DFT results

According to r²SCAN, Sr2Al2Si2P3N3 (P1, no. 1) has a mean interatomic distance between phosphorus and its 2 nearest neighbouring atoms of 2.299 Å. According to r²SCAN, ordered MgSiAs0.5P1.5 (C2, no. 5) has a mean interatomic distance between phosphorus and its 2 nearest neighbouring atoms of 2.253 Å and a mean interatomic distance between arsenic and its 2 nearest neighbouring atoms of 2.348 Å. According to r²SCAN, Sr2Al2Si2PN5 (P1, no. 1) has a mean interatomic distance between phosphorus and its 2 nearest neighbouring atoms of 2.212 Å.